Within HSE06, a substitutional gold atom next to a substitutional nitrogen atom in silicon-I (charge +1, spin 1/2, about C1 symmetry, nucleus: Si with 3 Si at 2.32 to 2.37 Å and 1 Au at 2.42 Å, 4.07 Å from the atom with the most spin) (remark: the isotropic part lacks core polarization) is found to have an isotropic ²⁹Si hyperfine coupling a of -53.1 MHz and an axial ²⁹Si hyperfine coupling b (A∥ = a + 2b) of -21.9 MHz.